DFT results

Compound	System	Theory	Remark	Magnitude of the difference between its faces' vacuum levels [eV]
freestanding HfO2 membrane with (100) faces and 4 cation layers, derived from the polar oIII polymorph (Pca2_1)	polar axis c, with 2 H2O taken up on each face per 25 Å² cell	PBEsol on r2SCAN+rVV10 geometries	not checked against measurements; sensitive to the arrangement of H	0.00
a free-standing (110) film of 6 cation layers cut from tetragonal (P42/nmc) ZrO2	indexed on a 3.6 × 3.6 × 5.2 Å cell, with 2 NH3 taken up on each face per 26 Å² cell	r2SCAN on r2SCAN+rVV10 geometries	not checked against measurements; it may have no barrier to the lower form; sensitive to the arrangement of H; only metastable	0.01